Calculated properties

NiIn (P6/mmm, No. 191), cell parameters taken from CuIn by DFT (LDA) → total magnetic moment per atom 0.00 μB per atom
VPb2I6 (C2/m, No. 12) by LDA+U → total magnetic moment per atom 0.33 μB per atom
ZrNbMn2 (P4/mmm, No. 123) by r2SCAN+SOC → total magnetic moment per atom 0.14 μB per atom
TiMnTe4 (P-3m1, No. 164), +2.25% [11-20]/[0001] shear strain by DFT (LDA) → total magnetic moment per atom 0.38 μB per atom
CrMoCo8 (P4/m, No. 83) by r2SCAN+rVV10 (remark: doubtful) → total magnetic moment per atom 1.09 μB per atom
RuCuIr2 (Fm-3m, No. 225) by MS-B86bl → total magnetic moment per atom 0.61 μB per atom
CrAu5 (P2/m, No. 10) by DFT-PBEsol (remark: not the ground state; doubtful: it relaxed to a cell whose proportions differ from the given one's by over 8%) → total magnetic moment per atom 0.70 μB per atom
FeGa (P6/mmm, No. 191) by DFT-PBEsol → total magnetic moment per atom 0.85 μB per atom